Simulation summary

Within r²SCAN, Ni2 Se2 Tl1 (space group I4/mmm, tetragonal) is found to have a mean Bader basin volume (Tl) of 28.0 Å³, a mean Bader basin volume (Ni) of 12.2 Å³ and a mean Bader basin volume (Se) of 24.4 Å³. Within r2SCAN+rVV10, C8H16N2S4 (space group P21/c) is found to have a mean Bader basin volume (C) of 8.9 Å³, a mean Bader basin volume (H) of 6.2 Å³, a mean Bader basin volume (N) of 10.6 Å³ and a mean Bader basin volume (S) of 26.5 Å³. Within r2SCAN+rVV10, C17H18ClNO (space group P-1) is found to have a mean Bader basin volume (C) of 9.5 Å³, a mean Bader basin volume (H) of 6.8 Å³, a mean Bader basin volume (O) of 18.5 Å³, a mean Bader basin volume (N) of 11.0 Å³ and a mean Bader basin volume (Cl) of 30.7 Å³. Within r²SCAN, CoPtAl2 (space group P4/mmm) is found to have a mean Bader basin volume (Co) of 18.0 Å³, a mean Bader basin volume (Pt) of 23.3 Å³ and a mean Bader basin volume (Al) of 5.3 Å³. Within r2SCAN+rVV10, C₁₂H₂₂N₂O₂S₂ (space group P1̄, triclinic) is found to have a mean Bader basin volume (C) of 8.0 Å³, a mean Bader basin volume (H) of 5.9 Å³, a mean Bader basin volume (O) of 16.8 Å³, a mean Bader basin volume (N) of 11.0 Å³ and a mean Bader basin volume (S) of 26.8 Å³. Cs1 N2 Ta1 (space group I4̄2d, tetragonal) was studied in r²SCAN, where its mean Bader basin volume (Cs) equals 33.7 Å³, its mean Bader basin volume (Ta) equals 12.3 Å³ and its mean Bader basin volume (N) equals 19.6 Å³. Ba5SrMg6 (space group Immm) was studied in r²SCAN, where its mean Bader basin volume (Ba) equals 36.5 Å³, its mean Bader basin volume (Sr) equals 26.8 Å³ and its mean Bader basin volume (Mg) equals 47.3 Å³. Within r2SCAN+rVV10, C₁₂H₁₄F₃NO₄SSn (space group P1̄, triclinic) is found to have a mean Bader basin volume (F) of 15.3 Å³. Within r2SCAN+rVV10, BNH2Br2 (space group Cmc21) is found to have a mean Bader basin volume (B) of 2.7 Å³, a mean Bader basin volume (N) of 12.3 Å³, a mean Bader basin volume (H) of 3.3 Å³ and a mean Bader basin volume (Br) of 38.6 Å³. Within r²SCAN, SrMgIr2Si (space group P4/nmm) is found to have a mean Bader basin volume (Sr) of 16.8 Å³, a mean Bader basin volume (Mg) of 6.5 Å³, a mean Bader basin volume (Ir) of 29.9 Å³ and a mean Bader basin volume (Si) of 10.8 Å³. LiTlUSe3 (space group Cmcm) was studied in r2SCAN+rVV10, where its mean Bader basin volume (Li) equals 3.5 Å³, its mean Bader basin volume (Tl) equals 30.9 Å³, its mean Bader basin volume (U) equals 20.9 Å³ and its mean Bader basin volume (Se) equals 34.9 Å³. SrAlSb2 (space group C2/c) was studied in r2SCAN+rVV10, where its mean Bader basin volume (Sr) equals 22.9 Å³, its mean Bader basin volume (Al) equals 10.6 Å³ and its mean Bader basin volume (Sb) equals 47.9 Å³. Ag1 At1 Ca2 O6 (space group R3, rhombohedral) was studied in r²SCAN, where its mean Bader basin volume (Ag) equals 17.0 Å³, its mean Bader basin volume (Ca) equals 12.4 Å³, its mean Bader basin volume (At) equals 12.2 Å³ and its mean Bader basin volume (O) equals 14.9 Å³. Hf3 S1 (space group Cmcm, orthorhombic) was studied in r²SCAN, where its mean Bader basin volume (Hf) equals 18.6 Å³ and its mean Bader basin volume (S) equals 19.5 Å³. Within r²SCAN, H1 Tl2 Zr6 (space group Fm3̄m, cubic) is found to have a mean Bader basin volume (Zr) of 19.0 Å³, a mean Bader basin volume (Tl) of 30.2 Å³ and a mean Bader basin volume (H) of 6.1 Å³. Within r2SCAN+rVV10, Ta2 Te6 V1 (space group C2/m, monoclinic) is found to have a mean Bader basin volume (Ta) of 15.6 Å³, a mean Bader basin volume (V) of 12.0 Å³ and a mean Bader basin volume (Te) of 34.8 Å³.